First-principles data

bcc-Mo(110)/fcc-Ir(111) heterostructure, most stable of 3 small trial structures, stack order bottom-up, domain matching of 14:15 surface cells, strains within 1.1%, 11° in-plane rotation between close-packed directions, random site exchange of ~50% of atoms between the two interfacial planes by r²SCAN (remark: this method missed its lab check; the mixing is imposed, and needn't be stable) → work of adhesion of iridium on molybdenum, including the energy of demixing 5.80 J m⁻²
hcp Ru(0001) / 4 atomic planes of bcc Ta(110) / hcp Ru(0001) junction, stack listed bottom to top, 11:9:11 surface unit cells, maximum strain 0.1%, twist between close-packed rows of successive crystals 5° then 5° by r²SCAN (remark: this method missed its lab check; an idealized interface) → adhesion energy between the tantalum layer and the upper ruthenium 5.37 J m⁻²
MnP-type NiSi(010) / 4 atomic planes of hcp Ti(0001) / MnP-type NiSi(010) junction, stack listed bottom to top, 1:4:1 surface unit cells, maximum strain 3.4%, twist between close-packed rows of successive crystals 13° then 13° by r²SCAN (remark: this method missed its lab check; an idealized interface; a layer is distorted or partly rebuilt) → adhesion energy Wad between the Ti film and the top NiSi 4.53 J m⁻²
D513 Ni2Al3(11-20) / 7 atomic planes of N-terminated rock-salt TiN(111) / D513 Ni2Al3(11-20) junction, stack listed bottom to top, 3:14:3 surface unit cells, maximum strain 4.1%, twist between close-packed rows of successive crystals 17° then 17° by GGA-PBEsol (remark: the same calculation in r2SCAN missed its lab check; an idealized interface; a lower structure may exist) → adhesive work between TiN and the Ni₂Al₃ above it 3.94 J m⁻²
FCC Cu (111)/B20 PtAl (001) heterostructure, listed bottom to top, common cell with 17:4 surface unit cells, peak strain 1.9%, successive crystals' close-packed directions rotated 6° by RPBE (remark: the same calculation in r2SCAN missed its lab check; an idealized interface) → Wad (PtAl on Cu) 1.70 J m⁻²
coincidence interface of Mo(110) with Ti(0001), 15:14 lattice match, 0.4° rotation, strains of 1.4% and -0.6% in Ti by GGA-PBEsol (remark: the same calculation in r2SCAN missed its lab check; an idealized interface; the partner has distorted; its electronic or magnetic state is unsure) → work of adhesion, Wad 5.12 J m⁻²
the bcc Mo(110) / 4 atomic planes of hcp Re(0001) / bcc Mo(110) junction, listed from the bottom up, matched at 14:15:14 surface cells, strained by up to 0.9%, each crystal's close-packed rows turned from the last one's by 11° then 11° by r²SCAN (remark: this method missed its lab check; an idealized interface) → adhesion energy between the rhenium layer and the upper molybdenum 4.78 J m⁻²
the C54 TiSi2(001) / 4 atomic planes of W2N (fcc metal with ordered N in half of its octahedral holes)(001) / C54 TiSi2(001) junction, listed from the bottom up, matched at 7:8:7 surface cells, strained by up to 2.5%, each crystal's close-packed rows turned from the last one's by 14° then 14°, with a the shortest axis and c the longest by r²SCAN (remark: this method missed its lab check; an idealized interface; a layer is distorted or partly rebuilt; it has moments that may be an artifact) → adhesive work between W₂N and the TiSi₂ above it 3.63 J m⁻²
fcc Rh(111) / one sheet of graphene / fcc Rh(111) junction, listed from the bottom up, matched at 13:16:13 surface cells, strained by up to 0.8%, each crystal's close-packed rows turned from the last one's by 14° then 14°, the two leads aligned, taking the sheet's zigzag rows by rev-vdW-DF2 (remark: the same calculation in r2SCAN missed its lab check; an idealized interface; a layer is distorted or partly rebuilt) → work of adhesion (between the graphene and the upper Rh) 1.23 J/m²
fcc Ir(111) / Si-terminated fluorite CoSi2(111) junction, listed bottom to top, common cell with 13:7 surface unit cells, peak strain 0.7%, successive crystals' close-packed directions rotated 5° by RPBE (remark: the same calculation in r2SCAN missed its lab check; an idealized interface) → Wad (CoSi₂ on Ir) 3.17 J m⁻²
two CsCl-type RuAl(110) crystals separated by 11 atomic planes of rock-salt TaN(111) with Ta termination, stack listed bottom to top, 8:12:8 surface unit cells, maximum strain 3%, twist between close-packed rows of successive crystals 7° then 7° by GGA-PBEsol (remark: the same calculation in r2SCAN missed its lab check; an idealized interface; a layer is distorted or partly rebuilt) → adhesive work between TaN and the RuAl above it 5.30 J m⁻²
fcc-Ir(111)/hcp-Ti(0001)/fcc-Ir(111) with a 2-atomic-layer Ti film, layers given from bottom to top, coincidence supercell of 16:13:16 surface cells, strain ≤ 1.8%, close-packed directions rotated by 14° then 14° from one crystal to the next, both leads in the same orientation by RPBE (remark: the same calculation in r2SCAN missed its lab check; an idealized interface; a layer is distorted or partly rebuilt; a lower structure may exist) → work of adhesion (between the lower Ir and the Ti) 4.70 J/m², adhesion energy between the titanium layer and the upper iridium 4.79 J m⁻²
Mo2N (fcc metal with ordered N in half of its octahedral holes)(001) / fcc Ir(111) junction, listed bottom to top, common cell with 6:17 surface unit cells, peak strain 1.6%, successive crystals' close-packed directions rotated 4° by GGA-PBEsol (remark: the same calculation in r2SCAN missed its lab check; an idealized interface; a lower structure may exist) → W_adh for Mo₂N (bottom)/Ir (top) 3.84 J m⁻²
rock-salt ZrN(001) barrier layer of 4 atomic planes between fcc Ir(111) leads, layers given from bottom to top, coincidence supercell of 5:3:5 surface cells, strain ≤ 1.8%, close-packed directions rotated by 14° then 14° from one crystal to the next, both leads in the same orientation by r²SCAN (remark: this method missed its lab check; an idealized interface) → work of adhesion between the ZrN and the upper Ir 3.11 J m⁻²
face-centred cubic Rh(111) contact with a 3-atomic-layer rocksalt-structure TiN(111) interlayer, N-terminated, layers given from bottom to top, coincidence supercell of 9:7:9 surface cells, strain ≤ 1.2%, close-packed directions rotated by 19° then 19° from one crystal to the next, both leads in the same orientation by RPBE (remark: the same calculation in r2SCAN missed its lab check; an idealized interface) → work of adhesion between the TiN and the upper Rh 1.83 J m⁻²
bcc Mo(110) / Lu-terminated CrB-type LuSi(010) junction, listed bottom to top, common cell with 9:4 surface unit cells, peak strain 1.5%, successive crystals' close-packed directions rotated 19° by RPBE (remark: the same calculation in r2SCAN missed its lab check; an idealized interface) → Wad (LuSi on Mo) 2.13 J m⁻²